Simulation summary

1. NaLa3RuO6 (R-3c): PBEsol bulk modulus 155 GPa